Calculated properties

PtAu2Zn (P4mm), Al substituting for Zn, 12.5% Al | r2SCAN | average DOS within approximately ±0.4 eV of the Fermi level 0.295 states/eV per atom
Pb4O2SBr2 (C2/m), sheet, 2 layers | vdW-DF-cx | valence band maximum below the vacuum level 5.47 eV
Cd3Pb4TeS2Se4 (Cm) | MS-B86bl | me* 0.42 m_e
BaSrPt (F-43m), (110) surface, 21.0 Å film | HSE06 (remark: doubtful: it includes the strain energy of another functional's geometry) | surface formation energy 0.40 J m⁻²
L12 Rh3Ta, Cd(Ta), 1 out of 8 | r2SCAN+SOC | average DOS within approximately ±0.4 eV of the Fermi level 0.653 states/eV per atom
GdB4 (P4/mbm), Ga(B) (site 3 of 3), 1 out of 32 | r2SCAN | average DOS within approximately ±0.4 eV of the Fermi level 0.132 states/eV per atom | spin polarisation in the vicinity of the Fermi level -14.20 % | net spin magnetisation per cell 56.01 μ_B | largest local spin magnetic moment μ_spin 7.003 μ_B
WSi4C5 (R3m) | PET-MAD-S 1.6 (machine-learned potential) | elastic stiffness constant C44 116.9 GPa | Poisson's ratio (Hill) 0.230
Bi4AuPd2 (R-3m), (10-11) surface, t_film = 3.9 Å | r2SCAN | average nearest-neighbor distance 2.823 angstrom | vertical distance between the film's topmost and bottommost nuclei 1.980 angstrom | minimum nearest-neighbour distance 2.800 angstrom
ordered HfS1.5Se0.5 (Pm), two-dimensional structure, N = 2 layers | GW (G0W0@r2SCAN) | computed VBM–CBM gap 2.13 eV
Fe2Ba2OSe2F2 (I4/mmm), (100) surface, t_film = 4.1 Å | HSE06 | valence band maximum below the vacuum level 5.00 eV
WSi (P4/nmm), Bi(Si), 1 out of 16 | PET-OMAD-S (machine-learned potential) | substitutional energy 3.97 eV
Rb2PtC4N4 (Imma) | HSE06 | computed largest energy gap near the Fermi level 3.820 eV | computed HOMO-LUMO energy gap ΔEHL 3.820 eV
GaAuZr (P-6m2), (11-20) surface, t_film = 8.7 Å | optB88-vdW (remark: doubtful: it includes the strain energy of another functional's geometry) | surface formation energy 1.80 J m⁻²
Co2SrSb2 (I4/mmm), (100) surface, t_film = 8.6 Å | r2SCAN | surface formation energy 0.76 J m⁻²
In3PAs2 (P3m1), V(In)^× (site 3 of 6), 48-atom host supercell | HSE06 | computed HOMO-LUMO energy gap ΔEHL 0.000 eV | largest local spin magnetic moment μ_spin 0.115 μ_B
Ga4TeSe3 (Pmn21), Ge substituting for Ga (site 3 of 4), 1 in 16 | HSE06+D3(BJ) (remark: doubtful) | net spin magnetisation per cell 0.000 μ_B | largest local spin magnetic moment μ_spin 0.000 μ_B